DFT results

XeF2 adsorbed on bare rutile TiO2(110) (coverage 0.87 per nm², intact) was studied in r2SCAN+rVV10 (remark: not checked against measurements; depends on the slab's thickness; at best metastable, as a reacted form is lower in r2SCAN+rVV10), where its adsorption energy (negative if bound) equals -0.96 eV.
Within r2SCAN+rVV10//rev-vdW-DF2, (CH3)3CNH2 adsorbed on (111)-oriented iridium after prior adsorption of 1.9 C₅H₅ groups per nm² (in-plane cell area 1.61 nm²) (remark: the same calculation in rev-vdW-DF2 missed its lab check on clean surfaces; the layer has a lower arrangement that the search missed) is found to have an adsorption energy (negative if bound) of -1.56 eV.
NO adsorbed on fluorinated wurtzite ZnO(10-10), with 11.9 F per nm² (coverage 0.75 per nm², intact) was studied in HSE06-D3//r2SCAN+rVV10 (remark: not checked against measurements; the gap nearly closes, so it's sensitive to the cell and method; the surface is metastable, as it has a lower form), where its adsorption energy (negative if bound) equals -0.19 eV.
Within HSE06-D3//r2SCAN+rVV10, trisilylamine adsorbed on bare monoclinic HfO2(001) (non-dissociative adsorption, θ = 0.95 nm⁻²) (remark: not checked against measurements; the surface is metastable, as it has a lower form; at best metastable, as a reacted form is lower in r2SCAN+rVV10; a bond of the surface opens) is found to have an adsorption energy (negative if bound) of -2.34 eV.
CO on an initially clean (110) surface of GaP (non-dissociative adsorption, θ = 0.80 nm⁻²) was studied in r2SCAN+rVV10 (remark: this method missed its lab check), where its adsorption energy (negative if bound) equals -0.52 eV.
ClF3 adsorbed on α-cristobalite SiO2(101) with 4.9 F per nm² (non-dissociative adsorption, θ = 0.61 nm⁻²) was studied in RPBE-D3//r2SCAN+rVV10 (remark: not checked against measurements), where its adsorption energy (negative if bound) equals -0.21 eV.
Al(N(CH3)2)2I adsorbed on Al/Cu-terminated θ-CuAl2(101) was studied in optB88-vdW//rev-vdW-DF2 (remark: the same calculation in rev-vdW-DF2 missed its lab check), where its adsorption energy (negative if bound) equals -2.60 eV and its formation energy (against Al(s), CH4(g), NH3(g), HI(g) and H2(g)) equals -0.60 eV.
Within r2SCAN+rVV10, CO on the bare surface of amorphous Al2O3 (non-dissociative adsorption, θ = 0.90 nm⁻²) (remark: not checked against measurements; one small patch, and a learned potential made the glass) is found to have an adsorption energy (negative if bound) of -0.66 eV.
Within r2SCAN+rVV10//rev-vdW-DF2, Br/MoSi2(112) (tetragonal, Si termination, O precoverage 12.1 nm⁻²) (in-plane cell area 1.24 nm²) (remark: the same calculation in rev-vdW-DF2 missed its lab check on clean surfaces; the surface itself rearranges; the layer rearranges into a higher form than its reference, and a lower one may exist; the layer has a lower arrangement that the search missed; may include a further rebuilding of the surface) is found to have an adsorption energy (negative if bound) of -3.48 eV and a change in adsorption energy from the clean surface (positive if weaker) of -0.12 eV.
Within rev-vdW-DF2, Ni(iPr-dad)2 adsorbed on Ni/Si-terminated NiSi(111) precovered with 0.6 iPr-dad per nm² (1.54 nm² cell, iPr-dad: 1,4-diisopropyl-1,4-diazabutadiene) (remark: this method missed its lab check on clean surfaces; the layer rearranges into a higher form than its reference, and a lower one may exist) is found to have an adsorption energy (negative if bound) of -1.11 eV and a change in adsorption energy from the clean surface (positive if weaker) of 0.74 eV.
Within optB88-vdW//rev-vdW-DF2, Rh(EtCp)(chd) adsorbed on Rh(111) precovered with 5.7 NH per nm² (1.57 nm² cell, chd: 1,3-cyclohexadiene) (remark: the same calculation in rev-vdW-DF2 missed its lab check on clean surfaces) is found to have an adsorption energy (negative if bound) of -1.22 eV.
Within RPBE-D3//r2SCAN+rVV10, aniline adsorbed on Ge(111), with one Cl on each top Ge atom (non-dissociative adsorption, θ = 0.80 nm⁻²) (remark: not checked against measurements) is found to have an adsorption energy (negative if bound) of -0.39 eV.
Within optB88-vdW//rev-vdW-DF2, CO adsorbed on Mo(110) precovered with 2.3 acac per nm² (1.75 nm² cell, acac: acetylacetonate) (remark: the same calculation in rev-vdW-DF2 missed its lab check on clean surfaces; the layer has a lower arrangement that the search missed) is found to have an adsorption energy (negative if bound) of -1.85 eV.
Within HSE06-D3//r2SCAN+rVV10, CF4 adsorbed on single-layer WS2 without a substrate (non-dissociative adsorption, θ = 0.72 nm⁻²) (remark: not checked against measurements) is found to have an adsorption energy (negative if bound) of -0.18 eV.
Al(CH3CH(CH2)CH3)2(CH2CHCH2) adsorbed on Al-terminated Ni2Al3(10-11) was studied in r2SCAN+rVV10//rev-vdW-DF2 (remark: the same calculation in rev-vdW-DF2 missed its lab check; some starts fell apart, so it may be short-lived), where its adsorption energy (negative if bound) equals -2.54 eV and its formation energy (against Al(s), CH4(g) and H2(g)) equals 6.90 eV.
(CH3)2NNH2 adsorbate on Ru(0001) predosed with 1.3 hfac per square nanometre (1.59 nm² cell, hfac: hexafluoroacetylacetonate) was studied in r2SCAN+rVV10//rev-vdW-DF2 (remark: the same calculation in rev-vdW-DF2 missed its lab check on clean surfaces), where its adsorption energy (negative if bound) equals -2.72 eV.
Within RPBE-D3//r2SCAN+rVV10, MoF6 adsorbed on bare GaN(10-10) (coverage 1.01 per nm², intact) (remark: not checked against measurements) is found to have an adsorption energy (negative if bound) of -2.11 eV.
Within optB88-vdW//rev-vdW-DF2, cyclo[CH(SiH3)CHCHCHCH] adsorbed on Si-terminated ZrSi2(021) (axes c < a < b) (remark: the same calculation in rev-vdW-DF2 missed its lab check) is found to have an adsorption energy (negative if bound) of -1.34 eV and a formation energy (against SiH4(g), CH4(g) and H2(g)) of 4.63 eV.
Ti(C6H6)2 adsorbed on Si-terminated C54-TiSi2(111) precovered with 8.8 Si per nm² (1.82 nm² cell) was studied in RPBE//rev-vdW-DF2 (remark: the same calculation in rev-vdW-DF2 missed its lab check on clean surfaces; the search may have missed a lower arrangement of the layer), where its adsorption energy (negative if bound) equals -0.53 eV and its change in adsorption energy from the clean surface (positive if weaker) equals -0.77 eV.
MoCl4 adsorbed on Si-terminated Mo3Si(110) precovered with 7.4 Cl per nm² (1.35 nm² cell) was studied in RPBE//rev-vdW-DF2 (remark: the same calculation in rev-vdW-DF2 missed its lab check on clean surfaces; the layer rearranges into a higher form than its reference, and a lower one may exist), where its adsorption energy (negative if bound) equals 2.22 eV.
Within r2SCAN+rVV10, W(NtBu)2(NMe2)2 adsorbed on bare Cu2O(111) (non-dissociative adsorption, θ = 0.81 nm⁻²) (remark: not checked against measurements) is found to have an adsorption energy (negative if bound) of -3.49 eV.
WCl5 on an initially clean (110) surface of In0.5Ga0.5As (non-dissociative adsorption, θ = 0.69 nm⁻²) was studied in RPBE-D3//r2SCAN+rVV10 (remark: the same calculation in r2SCAN+rVV10 missed its lab check; the gap nearly closes, so it's sensitive to the cell and method; the alloy is an ordered stand-in), where its adsorption energy (negative if bound) equals -1.73 eV.
MoOCl4 adsorbed on bare monoclinic ZrO2(-111) (coverage 0.75 per nm², intact) was studied in ωB97M-V//r2SCAN+rVV10 (remark: not checked against measurements; partly dissociated, with a bond stretched by over 18%), where its adsorption energy (negative if bound) equals -3.26 eV.
Within RPBE//rev-vdW-DF2, CH3CCH adsorbed on Al/Ni-terminated NiAl(110) precovered with 5.3 Al(CH3) per nm² (0.94 nm² cell) (remark: the same calculation in rev-vdW-DF2 missed its lab check on clean surfaces) is found to have an adsorption energy (negative if bound) of -0.53 eV and a change in adsorption energy from the clean surface (positive if weaker) of 0.60 eV.
WCl5 on p(2×1)-O/W(110), 0.5 ML O in threefold hollows (non-dissociative adsorption, θ = 0.88 nm⁻²) was studied in r2SCAN+rVV10 (remark: not checked against measurements; partly dissociated, with a bond stretched by over 18%; at best metastable, as a reacted form is lower in r2SCAN+rVV10), where its adsorption energy (negative if bound) equals -2.23 eV.
WF6 on an initially clean (100) surface of ZrN (non-dissociative adsorption, θ = 0.73 nm⁻²) was studied in vdW-DF2 (remark: the same calculation in r2SCAN+rVV10 missed its lab check), where its adsorption energy (negative if bound) equals -4.53 eV.
Within RPBE-D3//r2SCAN+rVV10, trisilylamine adsorbed on fluorinated bixbyite In2O3(111), with 3.4 bridging F per nm² (non-dissociative adsorption, θ = 0.56 nm⁻²) (remark: not checked against measurements; at best metastable, as a reacted form is lower in r2SCAN+rVV10; a bond of the surface opens) is found to have an adsorption energy (negative if bound) of -0.60 eV.
Within RPBE//rev-vdW-DF2, RuCp2 adsorbed on Al-terminated RuAl(100) precovered with 3.1 CH3CH(CH2)CH3 per nm² (in-plane cell area 1.61 nm²) (remark: the same calculation in rev-vdW-DF2 missed its lab check on clean surfaces) is found to have an adsorption energy (negative if bound) of 1.06 eV and a change in adsorption energy from the clean surface (positive if weaker) of 0.89 eV.
Within RPBE//rev-vdW-DF2, HBr on the Al-terminated (110) surface of Al3Ta precovered with 7.2 Br/nm² (in-plane cell area 1.4 nm²) (remark: the same calculation in rev-vdW-DF2 missed its lab check on clean surfaces; the surface itself rearranges; the layer has a lower arrangement that the search missed; may include a further rebuilding of the surface) is found to have an adsorption energy (negative if bound) of 0.03 eV and a change in adsorption energy from the clean surface (positive if weaker) of 0.06 eV.
Within HSE06-D3//r2SCAN+rVV10, pyridine adsorbed on bare tetragonal SrTiO3(001), TiO2-ended (non-dissociative adsorption, θ = 0.83 nm⁻²) (remark: the real surface's reconstruction is left out) is found to have an adsorption energy (negative if bound) of -1.50 eV.
Cl_ad on the Si-terminated TaSi2(10-12) slab already bearing 3.9 N(CH3)2 adsorbates per nm² (in-plane cell area 1.53 nm²) was studied in rev-vdW-DF2 (remark: this method missed its lab check on clean surfaces), where its adsorption energy (negative if bound) equals -3.48 eV and its change in adsorption energy from the clean surface (positive if weaker) equals 0.14 eV.
NbF5 adsorbed on Si-terminated NbSi2(10-12) precovered with 3.3 N(CH3)2 per nm² (1.53 nm² cell) was studied in r2SCAN+rVV10//rev-vdW-DF2 (remark: the same calculation in rev-vdW-DF2 missed its lab check on clean surfaces; the surface itself rearranges; an adsorbed state may be short-lived; the search may have missed a lower arrangement of the layer), where its adsorption energy (negative if bound) equals -1.24 eV.